DFT (r2SCAN) run on La2Pt4Si3Ti (P-4m2) finished: shear modulus = 50.8 GPa, modulus of elasticity in tension = 137 GPa, Poisson ratio = 0.35, volumetric mass density = 10.6 g cm⁻³, bulk modulus = 150 GPa, universal elastic anisotropy (AU) = 0.48
DFT (r2SCAN) run on Cu2PSe4 (I-42m) finished: density of states at the Fermi level = 0.97 per eV per atom
DFT (r2SCAN) run on BaRu4Si4 (P42/n) finished: real part of the dielectric function at 633 nm = 9.0, imaginary permittivity ε″ at 633 nm = 17
DFT (r2SCAN) run on scheelite-type KO4Re finished: CBM effective mass = 3.50 m₀
DFT (r2SCAN) run on Ga2RuV5 (P-4m2) finished: saturation magnetic polarisation Js = 0.030 T, Fermi-level spin polarization = -15 %
r2SCAN+U run on γ-FeHO2 (Cmcm) finished: calculated minimum direct band gap = 2.34 eV
r2SCAN+U run on O8U3 (Cmmm) finished: average U Bader charge = 2.99 e, average O Bader charge = -1.12 e
r2SCAN+rVV10 run on C6H4O2NCl (P-1) finished: splitting of the top two valence bands = 0.01 eV
DFT (r2SCAN) run on Cr2NpRb2S6 (C2/m) finished: net spin moment = 0.0 μB/atom
DFT (r2SCAN) run on AuLaPtSi2 (P4/nmm) finished: avg. Im ε_inter for λ from 800 to 2500 nm = 21
DFT (r2SCAN) run on Ir2SiZn (P4/mmm) finished: cell volume per atom = 13 A^3/atom
DFT (r2SCAN) run on CoNiZr2 (Amm2) finished: cell volume per atom = 16 A^3/atom
r2SCAN+rVV10 run on LaBiSb (Cmcm) finished: resistivity–mean free path product along the worst axis = 46.6 ×10⁻¹⁶ Ω m²
r2SCAN+U run on Cr-jarosite Cr3H6KO14S2 finished: site-averaged Cr spin moment (incl. induced contributions) = 3 Bohr magnetons
hybrid DFT (HSE06) run on GeLaLiO4 (Pbcn) finished: calculated VBM–CBM gap = 6.2 eV
DFT (r2SCAN) run on AgCeSi2 (Cmcm) finished: logarithmic volume derivative of the magnetic moment = 1.05, bulk modulus = 89.3 GPa
r2SCAN shifted to the HSE06 gap run on Au2Ga2S3Se (C2) finished: static index of refraction (electronic only) = 2.68, high-frequency dielectric constant ε∞ = 7.19, RI at 589 nm = 2.91, long-wavelength birefringence = 0.430, birefringence at a wavelength of 589 nm = 0.523, lowest photon energy with direct absorption coefficient α_dir ≥ 1 μm⁻¹ = 2.67 eV
DFT (r2SCAN) run on AgCu2Pd3 (P4/mmm) finished: density of states at the Fermi level = 0.47 per eV per atom
r2SCAN+rVV10 run on C22H19CuN3O5S (P1) finished: number of 2p electrons per nitrogen atom in filled states = 3.6, DOS-weighted average of E − E_VBM over occupied N 2p states = -4.74 eV, number of 1s electrons per hydrogen atom in filled states = 0.7, DOS-weighted average of E − E_VBM over occupied H 1s states = -6.00 eV, number of 3d electrons per copper atom in filled states = 9.3, DOS-weighted average of E − E_VBM over occupied Cu 3d states = -2.35 eV
r2SCAN+rVV10 run on C10H18O2 (P21) finished: me*[010] = 4.7 m₀, electron m* at 6° relative to the c axis = 10 m₀
r2SCAN+rVV10 run on TlDyTe2 (R-3m) finished: shear modulus = 22.4 GPa, modulus of elasticity in tension = 55.7 GPa, Poisson ratio = 0.25, volumetric mass density = 7.62 g cm⁻³, bulk modulus = 36.6 GPa, universal elastic anisotropy (AU) = 1.4 [experiment: density = 7.39 g/cm³ (α-NaFeO2 type, X-ray density)]
DFT (r2SCAN) run on MoTaZr2 (P4mm) finished: imaginary part of the dielectric constant due to interband transitions at 0.5 eV = 111, imaginary part of the dielectric constant due to interband transitions at 0.75 eV = 63, imaginary part of the dielectric constant due to interband transitions at 1 eV = 39, imaginary part of the dielectric constant due to interband transitions at 1.25 eV = 27, imaginary part of the dielectric constant due to interband transitions at 1.5 eV = 26, imaginary part of the dielectric constant due to interband transitions at 2 eV = 22
r2SCAN+rVV10 run on AcBr6Li2Rb (R-3) finished: mh (∥ ab) = 3.3 m₀
hybrid DFT (HSE06) run on AgSO3F (C2/m) finished: calculated minimum direct band gap = 4.71 eV, calculated Eg (with SOC) = 4.61 eV
hybrid DFT (HSE06) run on As2EuHfO8 (C2) finished: calculated VBM–CBM gap = 2.1 eV
DFT (r2SCAN) run on Ni2PdSb (Pmmn) finished: C44 = 51.4 GPa, C55 = 20.8 GPa, C66 = 59.4 GPa
DFT (r2SCAN) run on VFe2Pd (P4/mmm) finished: NN Fe–Pd separation = 2.64 Å, NN V–Fe separation = 2.64 Å
r2SCAN+rVV10 run on C7H6N2S3 (P21/c) finished: cell volume per atom = 12 A^3/atom
DFT (r2SCAN) run on CaLaPd5Sb2 (P4/mmm) finished: NN Pd–Sb separation = 2.58 Å, NN Ca–Pd separation = 2.91 Å, dNN(Pd–Pd) = 2.91 Å, NN La–Pd separation = 3.47 Å
DFT (r2SCAN) run on Mg8IrBi2 (C2/m) finished: unscreened Drude plasma energy = 3.43 eV, minimum unscreened plasma energy over polarizations = 3.04 eV, lowest plasmon frequency = 12.32 eV, solar absorptance αs (opaque) = 44 %, VLT (10 nm film) = 19 %, spectral width of the hyperbolic regime = 0.00 eV
DFT (r2SCAN) run on FeIr2Pt (C2/m) finished: net spin moment = 0.0 μB/atom
DFT (r2SCAN) run on Hf3Ir6Si5 (Pmmn) finished: average Hf Bader charge = 1.86 e, average Ir Bader charge = -1.61 e, average Si Bader charge = 0.82 e